DFT results

rev-vdW-DF2 gives PtSnZrS4Se2 [Cm, No. 8] (remark: doubtful: the cell and its end members may not have kept one structure) an energy of mixing from ZrSn2S4Se2 and ZrPt2S4Se2 in the Cm structure of 0.027 meV/atom.